Calculated properties

When monoclinic Mo4S5Se3 (Pm) is calculated with GFN1-xTB (tight binding), the computed band gap is 1.42 eV.
When 2H-AuAlO2 is calculated with GGA-PBEsol, the computed band gap is 0.72 eV.
We ran GGA-PBEsol on rhombohedral CdCrSSe (R3m) and found that its computed band gap is 0.00 eV.
Experiment gives unstrained AuCu3 (Pm-3m) a band gap of 0 eV (a metal, no gap). We ran r²SCAN on L12 AuCu3 (under biaxial strain of -0.8% in the (001) plane) and found that its computed band gap is 0.00 eV.
We ran LDA on hexagonal AlBN2 (P-6m2) and found that its computed band gap is 2.92 eV.
When monoclinic HfZr2O6 (C2) ([100] axis strained by +2.4%, remaining dimensions unchanged) is calculated with PBE0@PBE (remark: doubtful: the pseudopotential, basis or grid may have caused an error), the computed band gap is 6.85 eV.
We ran r2SCAN+D3(BJ) on monoclinic TaNb2VO10 (Pm) ([100] axis strained by +1.5%, remaining dimensions unchanged) and found that its computed band gap is 1.98 eV.
We ran HSE06@PBE on rhombohedral KLiBi2O6 (R3) and found that its computed band gap is 0.92 eV.